{"compound": "H at the coincidence interface of Ir(111) with N-terminated TiN(111)", "system": "one solute atom per 1.02 nm², matched at 16:13 surface cells, rotated by 13.9°, TiN strained by 0.8% and 0.8%", "method": "DFT (PBEsol)", "remark": "not checked against measurements; an idealized interface, with no sites tried inside the TiN", "segregation energy from an interstitial site in bulk Ir (negative if bound) (most stable site) [eV]": -1.09}
{"compound": "hydroxylated monoclinic HfO2 (-111) facet with 2.3 terminal OH and 2.3 μ-OH groups per nm²", "system": "surface Hf atom (bonded to 6 O, and to O of the adsorbate; 1.9 Å below the adsorbate-free surface's top heavy atom) beside reacted SOCl2 (split into ClOS (on Hf and O) and Cl (on Hf)), adsorbed at a surface density of 0.76 × 10¹⁴ per cm²", "method": "HSE06 ΔSCF on r2SCAN+rVV10 geometries", "remark": "its lab check passed, but had no case like this; other products may be lower; less sure for a transition metal in a compound", "core-level Hf 4f7/2 binding-energy shift (relative to the substrate's own line) [eV]": 0.17}
{"compound": "pair of neutral Si and I atoms in vacuum", "system": "lowest-energy state found, separate α and β spatial orbitals", "method": "scalar-relativistic r2SCAN", "net number of unpaired spins (0.25 Å apart)": 1, "net number of unpaired spins (0.3 Å apart)": 1, "net number of unpaired spins (0.35 Å apart)": 1, "net number of unpaired spins (0.4 Å apart)": 1, "net number of unpaired spins (0.45 Å apart)": 3, "net number of unpaired spins (0.5 Å apart)": 3}
{"compound": "non-crystalline InGaZnO4 formed by cooling at 270 kelvin per picosecond", "system": "Ga atom (bonded to 4 O; 3.72 Å from the defect) at an O vacancy (charge +2; the missing O was bonded to 2 In and 2 Zn; nearest metals In at 2.4 Å, Zn at 2.4 Å, In at 2.4 Å, Zn at 2.5 Å and Zn at 3.2 Å)", "method": "LAK on r2SCAN geometries", "remark": "such values missed their lab check; a learned potential made the glass", "quadrupole coupling C_Q of ⁷¹Ga [MHz]": 18.4}
{"compound": "O in-diffusion at Si-terminated TaSi2(10-12)", "system": "1.0 O nm⁻², initial state: lowest-energy site ≤ 2.15 Å deep, final state: lowest-energy site 2.15–4.3 Å deep", "method": "BEEF-vdW on rescaled rev-vdW-DF2 geometries", "remark": "not checked against measurements", "overall barrier (without zero-point energy) [eV]": 0.80}
{"compound": "the reaction CNH2* → NH2* + C* on Rh(111)", "method": "harmonic transition-state theory on r2SCAN+rVV10//rev-vdW-DF2", "remark": "the same calculation in rev-vdW-DF2 missed its lab check on barriers; the slab's lower magnetic state isn't used", "log10 of the forward rate constant in s⁻¹ (200 °C)": -6.1, "log10 of the forward rate constant in s⁻¹ (300 °C)": -2.9, "log10 of the forward rate constant in s⁻¹ (400 °C)": -0.7, "log10 of the backward rate constant in s⁻¹ (300 °C, per site at unit coverages)": -0.4}
{"compound": "the gas-phase dissociative electron attachment e⁻ + AlH(NMe2)2 → Al(NMe2)2 + H⁻", "method": "r2SCAN-D4//ωB97X-D3(BJ)", "remark": "not checked against measurements", "thermochemical threshold energy at 0 K [eV]": 2.83}
{"compound": "amorphous In-Ga-Zn oxide (In:Ga:Zn = 1:3:2)", "system": "O atom (bonded to 2 Ga and 1 Zn; 3.99 Å from the defect) at interstitial H (charge -1; as a hydroxyl; nearest metals Zn at 2.6 Å, In at 2.6 Å, In at 2.7 Å, Ga at 3.0 Å and Ga at 3.1 Å)", "method": "r2SCAN meta-GGA", "remark": "such values missed their lab check; a learned potential made the glass; metals trap two of the electrons, and in HSE06 such forms are almost never as stable as charge +1", "quadrupole coupling C_Q of ¹⁷O [MHz]": 5.58, "field-gradient asymmetry η": 0.47}
{"compound": "HI on the 0.25 ML fcc-O (2×2) precovered Ir(111) surface", "system": "molecularly adsorbed at 0.98 per nm²", "method": "r2SCAN+rVV10", "remark": "at best metastable, as a reacted form is lower in r2SCAN+rVV10", "deformation energy of the surface [eV]": 0.08, "deformation energy of the adsorbate [eV]": 0.01, "interaction energy of the deformed adsorbate and surface [eV]": -1.11, "nonlocal dispersion term of the adsorption energy [eV]": -0.34, "zero-point energy change on adsorption [eV]": 0.04, "highest harmonic wavenumber of the adsorbate [cm-1]": 2133}
{"compound": "Al", "space_group": "Fm-3m", "system": "(111) cleavage through a layer of substitutional Ca on Al sites, 3.63 Ca atoms/nm² (1 per 4 primitive surface cells), charge-neutral supercell, cleaved between atomic layers 2.30 Å apart", "method": "r2SCAN meta-GGA", "remark": "this method missed its lab check", "change in the relaxed work of separation per Ca atom (its segregation energy from the crystal to the new surface, negative if it embrittles) [eV]": -1.27, "relative change in the relaxed work of separation (from the pure crystal's) [%]": -39.1}
{"compound": "N-for-O substitution at the (010)-plane 180° ferroelectric domain wall in o-phase (Pca2_1) ZrO2", "system": "Pbca-type wall (tetragonal X2⁻ mode changes sign, polar layers in register), net charge -1, defect at fractional position (0.25, 0.75, 0.25) of the nonpolar parent, O site with CN = 3, wall area 54 Å² per defect, wall migration by the shift-across path (O crosses the cation plane)", "method": "PBEsol on r2SCAN+rVV10 geometries", "remark": "not checked against measurements; uncorrected for its images' field, which can attract the wall", "barrier for the wall to step through the defect (easier direction) [eV]": 0.616, "barrier for the wall to step through the defect (harder direction) [eV]": 0.661, "highest overall climb for the wall to pass the defect (easier direction) [eV]": 0.700, "highest overall climb for the wall to pass the defect (harder direction) [eV]": 0.715}
{"compound": "SiO2", "space_group": "P3_121", "system": "alpha-quartz form, [10-11] tensile test, cell otherwise relaxed", "method": "r2SCAN meta-GGA", "remark": "the indices depend on the axes' setting, which may be turned 180° about c from the usual one", "transverse strain (along [-12-10], at 27.5% tensile strain) [%]": -7.4, "transverse strain (along [-12-10], at 30% tensile strain) [%]": -8.0, "transverse strain (along [-12-10], at 32.5% tensile strain) [%]": -8.3, "transverse strain (along [-12-10], at 35% tensile strain) [%]": -8.7, "transverse strain (along [-12-10], at 37.5% tensile strain) [%]": -8.8}
{"compound": "the reaction Rh(Me-amd)(CO)* → Rh(CO)* + Me-amd* on Si-terminated MnP-type RhSi(011) (axes b < a < c)", "system": "Me-amd: N,N'-dimethylacetamidinate", "method": "r2SCAN+rVV10//rev-vdW-DF2", "remark": "this method puts whole depositions too far uphill", "reaction energy (each species adsorbed separately) [eV]": 0.03}
{"compound": "the gas-phase dissociation MoCl5(NHMe2) → MoCl5 + HNMe2", "method": "r2SCAN-D4//ωB97X-D3(BJ)", "remark": "not checked against measurements", "bond dissociation energy at 0 K [eV]": 1.13}
{"compound": "amorphous oxide with a metal composition of In:Ga:Zn = 4:2:3", "system": "O atom (bonded to 2 In, 1 Ga and 1 Zn at 1.92 to 2.29 Å), no defects, quench #5", "method": "HSE06 on r2SCAN geometries", "remark": "such values missed their lab check; a learned potential made the glass", "quadrupole coupling C_Q of ¹⁷O [MHz]": 3.86}
{"compound": "gas-phase dissociative electron attachment e⁻ + CH3C≡CH → C2H + CH3⁻", "system": "parent molecule: propyne", "method": "PBE0-D3(BJ)//ωB97X-D3(BJ)", "remark": "not checked against measurements", "thermochemical threshold energy at 0 K [eV]": 5.56}
{"compound": "Si", "system": "Au_{i} center, net spin moment: 1 μB for charge 0, 0 μB for charge -1, metastable defect configuration for charge -1", "method": "HSE06 hybrid DFT", "remark": "one charge is never the lowest (negative U); such values missed their lab check", "emission width at 0 K (hole capture at charge -1) [eV]": 0.04}
{"compound": "adsorbate-free Mo (110) facet", "system": "surface Mo atom (bonded to 10 Mo, and to 2 C and Ru of the adsorbate; 0.1 Å above the adsorbate-free surface's top heavy atom; one of 2 alike) beside intact adsorbed RuCp2, adsorbed at a surface density of 0.89 × 10¹⁴ per cm²", "method": "r2SCAN+rVV10", "remark": "partly dissociated, with a bond stretched by over 18%", "shortest bond length Mo-Mo [Å]": 2.72, "longest bond length Mo-Mo [Å]": 3.18, "shortest bond length Mo-C (to the adsorbate) [Å]": 2.39, "longest bond length Mo-C (to the adsorbate) [Å]": 2.42, "bond length Mo-Ru (to the adsorbate) [Å]": 2.81}
{"compound": "ZrO2:Y (Pca2₁, 6.25% cation-site substitution, 1.56% of O sites vacant for charge balance)", "system": "-1% biaxially strained (001) film, disorder represented by a single Zr30Y2O63 SQS, concerted polarization flip via Pbcm as the oxygens pass between cations from one side of their plane to the other", "method": "r2SCAN+rVV10", "remark": "this method missed its lab check; real films switch at far lower fields", "intrinsic coercive field from the path's steepest slope (forward) [MV/cm]": 15.5, "intrinsic coercive field from the path's steepest slope (backward) [MV/cm]": 14.4}
{"compound": "gas-phase reaction RhF6 → RhF5 + F", "method": "a collision-limit estimate on ωB97M(2)//PBE0-D3(BJ) with Lindemann falloff", "remark": "not checked against measurements", "log10 of an upper bound on the rate constant in s⁻¹ (300 °C, in 100 Pa of N2)": -0.9}
{"compound": "the reaction CH3CH2CH2CH3* → CH3CH2CH2CH2* + H* on Al/Sc-terminated Al3Sc(111)", "method": "RPBE//rev-vdW-DF2", "remark": "not checked against measurements", "reaction energy (each species adsorbed separately) [eV]": 0.36}
{"compound": "reaction Ru(cyclo[C(CH2CH3)CCHCHCH])(dmpd)* → Ru(dmpd)* + cyclo[C(CH2CH3)CCHCHCH]* on Ru(10-15)", "system": "dmpd: 2,4-dimethylpentadienyl", "method": "harmonic transition-state theory on optB88-vdW//rev-vdW-DF2", "remark": "the same calculation in rev-vdW-DF2 missed its lab check on barriers", "log10 of the forward rate constant in s⁻¹ (200 °C)": 4.8, "log10 of the forward rate constant in s⁻¹ (300 °C)": 6.3, "log10 of the forward rate constant in s⁻¹ (400 °C)": 7.4, "log10 of the backward rate constant in s⁻¹ (300 °C, per site at unit coverages)": 2.2}
{"compound": "Pt_Ni in δ-Ni2Si(100) (Ni-terminated, 3.8 Å below the surface)", "system": "axes chosen so that b < a < c", "method": "rev-vdW-DF2", "height of Pt above the clean surface's top atoms [Å]": -3.71, "displacement of Pt from the lattice site [Å]": 0.06, "distance from Pt to the nearest Si [Å]": 2.37, "distance from Pt to the nearest Ni [Å]": 2.64, "Bader charge of Pt [e]": -1.30, "largest displacement of a host atom [Å]": 0.17}
{"compound": "bare W(110) versus amorphous SiO2 with 4.1 OH per nm²", "system": "initial uptake of MoOCl4 after the inhibitor (dimethylamino)trimethylsilane (100 Pa; a layer with a one-molecule gap in each cell wherever it stays), precursor at 10 Pa", "method": "transition-state theory on r2SCAN+rVV10 (no better than guessing on published processes)", "remark": "this method missed its lab check on sticking probabilities; first steps on ideal surfaces, not a film's selectivity; one patch of a glass that a learned potential made; the slab has a lower form; this approach missed its lab check on selectivity; uptake on W(110) may be too high", "log10 of the uptake rate on W(110) over that on SiO2 (250 °C)": 7.3}
{"compound": "fluorine incorporated in place of oxygen in an amorphous In-Ga-O network (In-to-Ga ratio of 1 to 2)", "method": "HSE06 hybrid DFT", "remark": "a learned potential made the glass; not checked against measurements; some sites trap no further electrons; some of its traps are shallow in r2SCAN, and may ionise in a larger cell", "standard deviation over sites of the transition level (+1/-1) [eV]": 0.32}
{"compound": "the gas-phase dissociative electron attachment e⁻ + ScEtCl2 → ScEtCl⁻ + Cl", "method": "B2GP-PLYP-D3(BJ)//ωB97X-D3(BJ)", "remark": "not checked against measurements", "thermochemical threshold energy at 0 K [eV]": 4.45}
{"compound": "lone gold adatom on suspended monolayer 1H-MoSe2 with a molybdenum monovacancy", "method": "HSE06+rVV10 on r2SCAN+rVV10 geometries", "remark": "the same calculation in r2SCAN+rVV10 missed its lab check", "binding energy (at its deepest site, against the free atom, positive if bound) [eV]": 4.50, "energy relative to the free atom (at the transition state for passing through) [eV]": -4.49, "energy relative to an adatom on the pristine sheet (at its deepest site) [eV]": -3.61, "energy relative to an adatom on the pristine sheet (at the transition state for passing through) [eV]": -3.61}
{"compound": "indium zinc oxide (amorphous, 1 In per 3 Zn)", "system": "Zn atom (bonded to 4 O; 3.31 Å from the defect) at interstitial H (charge -1; as a hydroxyl; nearest metals Zn at 2.3 Å, Zn at 2.5 Å, Zn at 2.6 Å, In at 2.7 Å and Zn at 3.0 Å)", "method": "LAK on r2SCAN geometries", "remark": "such values missed their lab check; a learned potential made the glass; it may ionize in a larger cell; metals trap two of the electrons, and in HSE06 such forms are almost never as stable as charge +1", "quadrupole coupling C_Q of ⁶⁷Zn [MHz]": 22.5}
{"compound": "aluminum- and phosphorus-doped TiO2 anatase (1 Al and 1 P in place of titanium in 8 formula units)", "system": "energetically preferred among sampled configurations, mechanically free, P1 structure, axes a ≤ b of the anatase parent cell", "method": "DFT-LDA", "remark": "not checked against measurements; includes local shifts around the defects", "mean polar displacement of Ti along a [Å]": 0.044, "mean polar displacement of Ti along b [Å]": 0.013, "mean polar displacement of Ti along c [Å]": 0.003, "ionic polarization from formal charges [μC/cm²]": 19.4}
{"compound": "gaseous InCl2(SMe)", "system": "name: dichloro(methanethiolato)indium", "method": "ωB97X-D3(BJ)", "shortest In-Cl distance (center to ligand) [Å]": 2.294, "longest In-Cl distance (center to ligand) [Å]": 2.307, "In-S distance [Å]": 2.327, "Cl-In-Cl angle [degrees]": 116, "smallest Cl-In-S angle [degrees]": 119, "largest Cl-In-S angle [degrees]": 125}
{"compound": "Ca dissolved interstitially in amorphous silicon nitride SiN:H with 20% H", "system": "q = +2, EF = Eg/2 above the VBM, average of the lowest-energy sites of all cells", "method": "PBEsol on r2SCAN geometries", "remark": "not checked against measurements; the glass is a bond-switching model; the guest binds to a flaw of the glass in some cells", "solution energy (against bulk Ca) [eV]": -1.52, "solution energy (against a free Ca atom) [eV]": -3.63}
{"compound": "Al on Ti's site in a stack of orthorhombic Hf0.5Zr0.5O2 between TiN(111) electrodes", "system": "in the electrode's outer plane at interface 1, at a site bonded to 3 N + 1 O + 1 Zr, 6.3×10¹³ per cm²", "method": "DFT (PBEsol)", "remark": "one site in one model; includes another atom's leaving its site; not checked against measurements", "formation energy at the electrode's Fermi level (against fcc Al and hcp Ti) [eV]": 1.18}